Crystal; Space group; System; Theory; Remark; Result
Sc2GaAlO6; P-6m2; -3.6% biaxial strain in the (0001) plane; DFT-r2SCAN; -; "hole effective mass (harmonic mean over directions) 1.384 m_0; energy relative to the unstrained structure 35.23 meV atom⁻¹; average in-plane normal stress (+ tensile, − compressive) -15.37 GPa"
Mg2AsCl; R3m; -; MACE-MPA-0 (machine-learned potential); doubtful: it relaxed to a cell whose proportions differ from the given one's by over 8%; "polycrystalline shear modulus in the Voigt-Reuss-Hill approximation 12.16 GPa; polycrystalline Young's modulus (Hill) 32.46 GPa; elastic stiffness coefficient c11 68.18 GPa; elastic stiffness coefficient c12 41.16 GPa; elastic stiffness coefficient c13 13.89 GPa; elastic stiffness coefficient c33 41.59 GPa"